At the GGA-PBEsol level, HfNbN2 (P-6m2) shows a mean density of states in a window of roughly ±0.2 eV centred on EF of 0.411 states/eV per atom and a mean Fermi velocity ⟨vF⟩ of 3.602 10⁵ m/s. According to r2SCAN meta-GGA, monoclinic IrPtSi₂ (P2₁/m) (+2% isotropic strain within the (010) plane) has a mean density of states in a window of roughly ±0.2 eV centred on EF of 0.167 states/eV per atom. At the r2SCAN+rVV10 level, trigonal WTaSeTe₃ (P3m1) shows a mean density of states in a window of roughly ±0.2 eV centred on EF of 0.578 states/eV per atom. At the GGA-PBEsol level, tetragonal LaCuAl₃ (I4mm) shows a mean density of states in a window of roughly ±0.2 eV centred on EF of 0.287 states/eV per atom. According to rev-vdW-DF2, monoclinic In₄ISe₂S (Cm) (4 GPa) has a mean density of states in a window of roughly ±0.2 eV centred on EF of 0.389 states/eV per atom. According to r2SCAN meta-GGA, cubic silver telluride (F4̄3m) (remark: doubtful: the average over energy may be far from the value at the Fermi level itself, and can even change the other way) has a mean density of states in a window of roughly ±0.2 eV centred on EF of 0.038 states/eV per atom. At the vdW-DF-C09 level, rhombohedral In₄C₂Sn (R3m) (+1.5% isotropic strain within the (0001) plane) shows a mean density of states in a window of roughly ±0.2 eV centred on EF of 0.325 states/eV per atom. At the PBEsol+SOC level, alpha-tin (Fd3̄m) (2 GPa) shows a mean density of states in a window of roughly ±0.2 eV centred on EF of 0.066 states/eV per atom.